At the LAK on r2SCAN geometries level, an O atom (bonded to 1 Ga and 2 Zn; 3.80 Å from the defect) at an O vacancy holding two H (charge +2; as one H on metal and a hydroxyl; the missing O was bonded to 1 In, 1 Ga and 2 Zn; nearest metals Ga at 1.8 Å, Zn at 2.1 Å, In at 2.3 Å, Zn at 2.5 Å and Zn at 3.3 Å) in a-InGaZnO₄ model prepared by cooling at 270 K/ps (remark: such values missed their lab check; a learned potential made the glass) shows a ¹⁷O quadrupolar coupling constant C_Q of 3.90 MHz.